Compound, Space group, Method, Result
NaAuNpTe3, "Cmcm, orthorhombic", r2SCAN+rVV10, effective mass of electrons along the crystallographic a axis 1.6 mₑ; electron effective mass me* along the c direction 3.2 mₑ; electron m* (∥ b) 6.2 mₑ
C10H6BrNO2, "P-1, triclinic", r2SCAN+rVV10, electron effective mass at 15° from [10−1] 1.7 mₑ; electron effective mass m* along a direction tilted 21° from the reciprocal axis b* 5.3 mₑ; electron effective mass at 21° from [1−11] 31 mₑ
GaTeI7, "Pc, monoclinic", r2SCAN+rVV10, electron m* (∥ b) 0.74 mₑ; effective mass of electrons along the crystallographic a axis 0.89 mₑ
Ga4Se3, "Pnnm, orthorhombic", r2SCAN meta-GGA, effective mass of electrons along the crystallographic a axis 0.18 mₑ; electron effective mass me* along the c direction 0.22 mₑ; electron m* (∥ b) 0.26 mₑ
RbSr2PuO5, "Immm, orthorhombic", r2SCAN meta-GGA, electron effective mass me* along the c direction 22 mₑ
FeAsP, "Pmn2_1, orthorhombic", r2SCAN meta-GGA, electron effective mass me* along the c direction 0.96 mₑ; effective mass of electrons along the crystallographic a axis 1.0 mₑ; electron m* (∥ b) 2.7 mₑ
Li2ReCl6, "R-3, rhombohedral", r2SCAN+rVV10, electron effective mass in the ab plane 6.4 mₑ; electron effective mass me* along the c direction 10 mₑ
TlHgRuCl6, "C2, monoclinic", r2SCAN+rVV10, electron m* (∥ b) 3.0 mₑ; electron effective mass at 2° from the c axis 5.1 mₑ; electron mass in a direction 2° away from the perpendicular to the b–c plane 25 mₑ
C10H16CuIN4S2, "C2/c, monoclinic", r2SCAN+rVV10, electron m* (∥ b) 1.2 mₑ; electron mass in a direction 9° away from the perpendicular to the b–c plane 10 mₑ; electron effective mass at 9° from the c axis 43 mₑ
In2VO5, "Pna2_1, orthorhombic", r2SCAN+U, electron effective mass me* along the c direction 1.6 mₑ; electron m* (∥ b) 11 mₑ; effective mass of electrons along the crystallographic a axis 14 mₑ
Hf15SiO32, "P1, triclinic", r2SCAN meta-GGA, electron mass in a direction 23° away from the perpendicular to the b–c plane 4.8 mₑ; electron effective mass at 17° from the c axis 7.1 mₑ; conduction-band effective mass at 19° to the b direction 13 mₑ
SrAgIO6, "P312, trigonal", r2SCAN meta-GGA, electron effective mass in the ab plane 3.5 mₑ
LiHC2O2, "P-1, triclinic", r2SCAN meta-GGA, electron effective mass at 18° from [10−1] 2.6 mₑ; electron effective mass at 31° from [101] 3.6 mₑ; conduction-band effective mass at 12° to the b direction 14 mₑ
KNpTiO5, "C2/c, monoclinic", r2SCAN meta-GGA, electron effective mass at 4° from the c axis 1.5 mₑ; electron m* (∥ b) 16 mₑ; electron mass in a direction 4° away from the perpendicular to the b–c plane 26 mₑ
KH2PO4, "P2_1/c, monoclinic", r2SCAN meta-GGA, electron m* (∥ b) 0.52 mₑ; effective electron mass m*e (⊥ to that direction) 0.54 mₑ
Cs2(SH)I, "P2_1/m, monoclinic", r2SCAN+rVV10, electron effective mass at 4° from the c axis 0.27 mₑ; electron m* (∥ b) 0.82 mₑ; electron mass in a direction 4° away from the perpendicular to the b–c plane 1.0 mₑ
Ba2Mg12Si7, "P-3, trigonal", r2SCAN meta-GGA, electron effective mass in the ab plane 0.62 mₑ; electron effective mass me* along the c direction 0.40 mₑ
H2Te2S4, "P1, triclinic", r2SCAN+rVV10, electron effective mass at 23° from [110] 0.23 mₑ; electron effective mass at 12° from [1−10] 2.1 mₑ; electron effective mass at 9° from the normal to the ab plane 5.5 mₑ
KNaRuBr6, "P312, trigonal", r2SCAN+rVV10, electron effective mass in the ab plane 3.5 mₑ
Ca2CuO2Cl2, "I4/mmm, tetragonal", r2SCAN meta-GGA, electron effective mass in the ab plane 0.85 mₑ
Sr2(CN2)I2, "C2/m, monoclinic", r2SCAN+rVV10, electron m* (∥ b) 0.38 mₑ; electron mass in a direction 19° away from the perpendicular to the b–c plane 0.55 mₑ; electron effective mass at 19° from the c axis 0.71 mₑ
HgZn2S3, Fdd2, r2SCAN meta-GGA, effective mass of electrons along the crystallographic a axis 0.16 mₑ; electron m* (∥ b) 0.17 mₑ; electron effective mass me* along the c direction 0.17 mₑ
RbSrAsS4, "P2_1/m, monoclinic", r2SCAN+rVV10, electron m* (∥ b) 0.51 mₑ; electron effective mass at 7° from the normal to the ab plane 1.3 mₑ; effective mass of electrons at an angle of 7° to the crystallographic a axis 1.8 mₑ
FrRbAu2, "Amm2, orthorhombic", r2SCAN meta-GGA, effective mass of electrons along the crystallographic a axis 0.14 mₑ; electron effective mass me* along the c direction 0.22 mₑ; electron m* (∥ b) 0.40 mₑ